Calculated properties

DFT (r2SCAN) gives InMnSr2O5 (space group Ima2, #46) a density of 5.70 g/cm3, an energy above the convex hull of competing phases of 38 meV/atom and an atomisation energy per atom of 5.09 eV/atom. DFT (r2SCAN) predicts that MoRuGe (space group Pnma) (no spin) has a compression modulus of 239 GPa.